Computed values

Formula	Symmetry	Functional	Density [g/cm3]	Energy above the lowest-energy combination of other phases [meV atom⁻¹]
Y16Mo15O48Te	P-1	r2SCAN+U	6.23	61
SrCaSmBiO6	P-1	r2SCAN+rVV10	6.60	15